According to WC, an isolated sheet of Mo3 S1 Se7 W1 (in-plane strain: +1%, biaxial) has a calculated minimum vertical band gap of 1.365 eV.
At the GGA-PBEsol level, Hf2 O8 Ti1 Zr1 [Cmmm] (+2.4% biaxial strain parallel to (010), zero out-of-plane strain) shows a calculated VBM–CBM gap of 2.42 eV.
In the lab, unstrained Si3N4 (c (cubic), Fd-3m) shows a band gap of 4.8 eV. At the r²SCAN level, β-Si3N4 (+1.2% equibiaxial strain in (0001)) shows a calculated minimum vertical band gap of 5.324 eV.
At the GGA-PBEsol level, W2TiGeSi5 [I4mm] (+2% biaxial strain in the (001) plane) shows a cell volume per atom of 14.2 Å³/atom.